When Ra$_{2}$SO (Imm2) is calculated with r2SCAN+D4, the ΔE$_{mix}$ vs. P63/mmc RaO and P63/mmc RaS is 102.0 meV per atom.